DFT results

V_O + 2H defect close to the a-Al2O3/1L-MoS2 interface, 1.5 Å into the a-Al2O3 from interface 1 by r²SCAN+rVV10 (remark: one site in one model; the passivant doesn't stay bonded at the defect; this method missed its lab check) => equilibrium O-H bond length, charge state +4 0.980 Å, ωe of the O-H stretch, charge state +4 3432 cm⁻¹, anharmonic ν(O-H), q = +4 3152 cm⁻¹, harmonic vibrational frequency of the O-D stretch, charge +4 2499 cm⁻¹, anharmonic O-D stretch wavenumber at charge state +4 2351 cm⁻¹
oxygen-vacancy complex with 2 hydrogen atoms near the interface of Al2O3-capped 4H-SiC(0001), 0.8 Å into the a-Al2O3 from interface 1, (0001) Si face of 4H-SiC in contact with Al2O3 by r2SCAN (remark: one site in one model; this method missed its lab check) => equilibrium O-H bond length, charge state +2 0.981 Å, ωe of the O-H stretch, charge state +2 3448 cm⁻¹, anharmonic ν(O-H), q = +2 3196 cm⁻¹, harmonic vibrational frequency of the O-D stretch, charge +2 2510 cm⁻¹, anharmonic O-D stretch wavenumber at charge state +2 2377 cm⁻¹
an In dangling bond (backed by two P and one O) with added OH near the interface of HfO2 on In-terminated InP(001), 1.0 Å into the InP from interface 2, the lower cation-terminated (001) face of InP against HfO2 by r2SCAN (remark: one site in one model; the passivant also bonds to other atoms; its depth differs with its charge; this method missed its lab check) => equilibrium O-H bond length, charge state 0 0.965 Å, ωe of the O-H stretch, charge state 0 3750 cm⁻¹, anharmonic ν(O-H), q = 0 3573 cm⁻¹, harmonic vibrational frequency of the O-D stretch, charge 0 2730 cm⁻¹, anharmonic O-D stretch wavenumber at charge state 0 2636 cm⁻¹
Si dangling bond backed by Si_2O, with added OH, in the interface region of HfSiO4 on a Si(001) substrate, in the silicon, 0.7 Å away from interface 1 with HfSiO4, top (001) face by r2SCAN (remark: one site in one model; this method missed its lab check) => equilibrium O-H bond length, charge state 0 0.964 Å, ωe of the O-H stretch, charge state 0 3765 cm⁻¹, anharmonic ν(O-H), q = 0 3585 cm⁻¹, harmonic vibrational frequency of the O-D stretch, charge 0 2741 cm⁻¹, anharmonic O-D stretch wavenumber at charge state 0 2645 cm⁻¹
O-deficient site (V_O) with 2 H added, close to the a-SiO2/a-InGaZnO4 interface, 2.2 Å into the a-InGaZnO4 from interface 2 by r2SCAN (remark: one site in one model; the passivant doesn't stay bonded at the defect; this method missed its lab check) => equilibrium O-H bond length, charge state +4 0.980 Å, ωe of the O-H stretch, charge state +4 3446 cm⁻¹, anharmonic ν(O-H), q = +4 3176 cm⁻¹, harmonic vibrational frequency of the O-D stretch, charge +4 2509 cm⁻¹, anharmonic O-D stretch wavenumber at charge state +4 2367 cm⁻¹
a Ge dangling bond (backed by three Ge) with added OH near the interface of HfO2 on Ge(001), 0.6 Å into the Ge from interface 2, the lower (001) face of Ge against HfO2 by r2SCAN (remark: one site in one model; the passivant also bonds to other atoms; its depth differs with its charge; this method missed its lab check) => equilibrium O-H bond length, charge state 0 0.977 Å, ωe of the O-H stretch, charge state 0 3544 cm⁻¹, anharmonic ν(O-H), q = 0 3337 cm⁻¹, harmonic vibrational frequency of the O-D stretch, charge 0 2580 cm⁻¹, anharmonic O-D stretch wavenumber at charge state 0 2470 cm⁻¹
Ga dangling bond with three N back-bonds and added OH near the Si3N4 interface on the polar faces of GaN, interface 1 (Si3N4 on Ga-polar GaN(0001)), 0.6 Å into the GaN by r2SCAN (remark: one site in one model; the passivant also bonds to other atoms; its depth differs with its charge; this method missed its lab check) => equilibrium O-H bond length, charge state 0 0.985 Å, ωe of the O-H stretch, charge state 0 3330 cm⁻¹, anharmonic ν(O-H), q = 0 3031 cm⁻¹, harmonic vibrational frequency of the O-D stretch, charge 0 2424 cm⁻¹, anharmonic O-D stretch wavenumber at charge state 0 2267 cm⁻¹